Compound	Symmetry	Case	Functional	Result
Sc3SnC	Pm-3m	(110) surface, ending in ScSnC over 2 Sc and, on the other side, ending in 2 Sc over ScSnC	r2SCAN	mean surface energy 1.98 J/m²; mean tensile surface stress averaged over directions 1.4 N/m
RhTaO$_{4}$ (101)	I4$_{1}$md	terminated by half a plane of Rh, with O beneath	r2SCAN	mean surface energy 1.77 J/m²; mean tensile surface stress averaged over directions 0.0 N/m
SnI$_{2}$ (tin diiodide)	C2/m	(100) slab, I-terminated, with Sn beneath and, on the other side, I-terminated, with I and Sn beneath	r2SCAN+rVV10	mean surface energy 0.20 J/m²; mean tensile surface stress averaged over directions 0.2 N/m
ordered ZnTe$_{0.5}$Se$_{0.5}$ (11$\bar{3}$)	Cm	Zn$_{2}$TeSe-terminated, with Zn$_{2}$TeSe beneath	r2SCAN+rVV10	mean surface energy 0.47 J/m²; mean tensile surface stress averaged over directions 0.3 N/m
Ba$_{2}$Pd$_{5}$In$_{4}$ (111)	Fmmm	Pd-terminated, with Ba beneath and, on the other side, Ba-terminated, with In beneath	r2SCAN	mean surface energy 0.81 J/m²; mean tensile surface stress averaged over directions 0.8 N/m
Zr5AlPb3	P63/mcm	(0001) surface, ending in Zr (out of Zr2Al) over Zr3Pb3 and, on the other side, ending in ZrAl (out of Zr2Al) over Zr3Pb3	r2SCAN	mean surface energy 1.56 J/m²; mean tensile surface stress averaged over directions 1.5 N/m
TiNiCuIn	F-43m	(100) surface, ending in half a plane of NiCu over TiIn	r2SCAN	mean surface energy 2.04 J/m²; mean tensile surface stress averaged over directions 2.0 N/m
Sc$_{6}$Bi$_{5}$Te (010)	C2/m	Sc$_{2}$Bi$_{2}$-terminated, with Sc$_{2}$Bi$_{2}$ beneath and, on the other side, Sc$_{2}$BiTe-terminated, with Sc$_{2}$Bi$_{2}$ beneath	r2SCAN+rVV10	mean surface energy 1.11 J/m²; mean tensile surface stress averaged over directions 1.1 N/m
SrPtGe$_{3}$ (101)	I4mm	Sr-terminated, with Ge beneath and, on the other side, Ge-terminated, with Ge and Pt beneath	r2SCAN	mean surface energy 0.92 J/m²; mean tensile surface stress averaged over directions 1.3 N/m
U3Si2C2	I4/mmm	(001) surface, ending in U over Si, U and C and, on the other side, ending in Si over U and C	r2SCAN	mean surface energy 1.83 J/m²; mean tensile surface stress averaged over directions 1.4 N/m
Sr$_{2}$FeTaO$_{6}$ (001)	P2$_{1}$/c	terminated by 2 O, with FeTa beneath and, on the other side, Sr$_{2}$O$_{2}$-terminated, with 2 O beneath	r2SCAN+U	mean surface energy 1.30 J/m²; filled surface states above valence top 0.72 eV; mean tensile surface stress averaged over directions 2.1 N/m
Be$_{2}$GeSiAs$_{4}$ (110)	I$\bar{4}$	As-terminated, with BeSi beneath and, on the other side, BeGeAs$_{2}$-terminated, with As beneath	r2SCAN	mean surface energy 0.96 J/m²; empty surface states below conduction bottom 0.37 eV; mean tensile surface stress averaged over directions 0.7 N/m
Cu2Ga2TeSe3	C2	(11-1) surface, ending in CuGaTeSe over Cu and, on the other side, ending in GaSe2 over Cu	r2SCAN	mean surface energy 0.39 J/m²; mean tensile surface stress averaged over directions 0.5 N/m
Cu$_{3}$AsSeS$_{3}$ (221)	Cm	Cu$_{3}$AsSeS$_{3}$-terminated, with Cu$_{3}$AsSeS$_{3}$ beneath	r2SCAN	mean surface energy 0.32 J/m²; mean tensile surface stress averaged over directions 0.4 N/m
CaIrGe3	I4mm	(101) surface, ending in Ca over Ge and, on the other side, ending in Ge over Ge and Ir	r2SCAN	mean surface energy 0.96 J/m²; mean tensile surface stress averaged over directions 1.4 N/m
C15 ZrFe2	Fd-3m	(110) surface, ending in half a plane of Fe over ZrFe	r2SCAN	mean surface energy 2.49 J/m²; mean tensile surface stress averaged over directions 1.5 N/m
Na$_{11}$Li$_{5}$Ba$_{14}$N$_{6}$ (111)	F$\bar{4}$3m	Na-terminated, with 3 Na beneath and, on the other side, terminated by 3 Na, with Ba beneath	r2SCAN	mean surface energy 0.21 J/m²; mean tensile surface stress averaged over directions 0.3 N/m
WMo5Al2	P-4m2	(101) surface, ending in half a plane of Al over WMo and, on the other side, ending in half a plane of Al over 2 Mo	r2SCAN	mean surface energy 3.06 J/m²; mean tensile surface stress averaged over directions 3.6 N/m
Hf$_{2}$Ni$_{3}$Si$_{4}$ (001)	Cmce	Ni-terminated, with Si beneath and, on the other side, Si-terminated, with Hf beneath	r2SCAN	mean surface energy 2.20 J/m²; mean tensile surface stress averaged over directions 1.4 N/m
La$_{6}$MnSn$_{2}$S$_{14}$ (10$\bar{1}$0)	P3	S-terminated, with S, La, SnS, S, La and S beneath	r2SCAN	mean surface energy 0.60 J/m²; filled surface states above valence top 0.21 eV; mean tensile surface stress averaged over directions 1.3 N/m
NaAu2	Fd-3m	(110) surface, ending in Au over NaAu and, on the other side, ending in NaAu over Au	r2SCAN	mean surface energy 0.86 J/m²; mean tensile surface stress averaged over directions 0.5 N/m
NbPd3Zn2	P4/mmm	(001) surface, ending in Zn over Pd and Zn and, on the other side, ending in Pd over Nb	r2SCAN	mean surface energy 1.62 J/m²; mean tensile surface stress averaged over directions 1.3 N/m
HfAuGa (10$\bar{1}$0)	P$\bar{6}$m2	Ga-terminated, with Hf beneath and, on the other side, Au-terminated, with Hf beneath	r2SCAN	mean surface energy 1.94 J/m²; mean tensile surface stress averaged over directions 3.7 N/m
ordered In$_{0.75}$Ga$_{0.25}$P (210)	P$\bar{4}$3m	P-terminated, with 2 In beneath and, on the other side, P-terminated, with InGa beneath	r2SCAN	mean surface energy 0.96 J/m²; mean tensile surface stress averaged over directions 1.9 N/m